DFT results

When an orthorhombic (Pca2_1) Hf0.5Zr0.5O2(001) ferroelectric capacitor with Ta-terminated TaN(111) electrodes at zero bias (8 cation planes thick, ordered alloy, rock-salt TaN strained to fit the film, abrupt single-domain model, polarization counted from cubic fluorite, with 1/2 O removed and 1/2 F added for each outermost cation at its top interface, polarized toward the top interface, at the interface that the polarization points away from) is calculated with r²SCAN+rVV10 (remark: not checked against measurements; an electrode reconstructed), the areal density of contacts from the film's Zr to the electrode's Ta is 11.4 per nm², the shortest length of contacts from the film's Zr to the electrode's Ta is 2.94 Å and the mean length of contacts from the film's Zr to the electrode's Ta is 3.35 Å.